Calculated properties

1. InGaZnO₄ (amorphous, quench rate = 3 K/ps), In atom (bonded to 5 O at 2.04 to 2.27 Å), melt-quench model no. 1, without defects: DFT-r2SCAN (remark: such values missed their lab check, which had only other elements; a learned potential made the glass) C_Q(¹¹⁵In) 191 MHz, EFG asymmetry parameter η 0.50
2. amorphous mixed oxide of indium, gallium and zinc in the atomic proportions 2:1:1, In atom (bonded to 6 O; 3.87 Å from the defect) (the lower in coupling of 2 such) at an O vacancy holding two H (charge 0; as two H on metals; the missing O was bonded to 2 In and 2 Zn; nearest metals Zn at 2.0 Å, In at 2.1 Å, In at 2.2 Å, Zn at 2.5 Å and Zn at 3.4 Å): HSE06 on r2SCAN geometries (remark: such values missed their lab check, which had only other elements; a learned potential made the glass) C_Q(¹¹⁵In) -90 MHz
3. amorphous In-Ga-Zn oxide (In:Ga:Zn = 4:1:1), In atom (bonded to 6 O at 2.12 to 2.33 Å), defect-free, quenched sample 3: r2SCAN with semicore states (remark: such values missed their lab check, which had only other elements; a learned potential made the glass) C_Q(¹¹⁵In) 137 MHz
4. a-In-Zn-O (cation ratio In:Zn = 1:1), In atom (bonded to 5 O; 3.82 Å from the defect) at an O vacancy (charge 0; the missing O was bonded to 2 In and 3 Zn; nearest metals Zn at 1.7 Å, In at 2.0 Å, Zn at 2.2 Å, Zn at 2.6 Å and In at 2.6 Å): LAK on r2SCAN geometries (remark: such values missed their lab check, which had only other elements; a learned potential made the glass) C_Q(¹¹⁵In) 237 MHz
5. amorphous mixed oxide of indium, gallium and zinc in the atomic proportions 10:1:1, In atom (bonded to 5 O and 1 H; to 6 O without the defect; 2.14 Å from the defect) at an O vacancy holding one H (charge -1; as H on metal; the missing O was bonded to 4 In; nearest metals In at 2.2 Å, In at 2.2 Å, In at 2.2 Å, In at 2.3 Å and In at 3.6 Å): DFT-r2SCAN (remark: such values missed their lab check, which had only other elements; a learned potential made the glass; it may ionize in a larger cell; metals trap two of the electrons, and in HSE06 such forms are almost never as stable as charge +1) C_Q(¹¹⁵In) 229 MHz, EFG asymmetry parameter η 0.82
6. In₂O₃ in the amorphous state, In atom (bonded to 6 O; 3.40 Å from the defect) at interstitial H (charge -1; as a hydroxyl; nearest metals In at 2.2 Å, In at 2.4 Å, In at 2.5 Å, In at 3.0 Å and In at 3.4 Å): LAK on r2SCAN geometries (remark: such values missed their lab check, which had only other elements; a learned potential made the glass; it may ionize in a larger cell; metals trap two of the electrons, and in HSE06 such forms are almost never as stable as charge +1) C_Q(¹¹⁵In) -190 MHz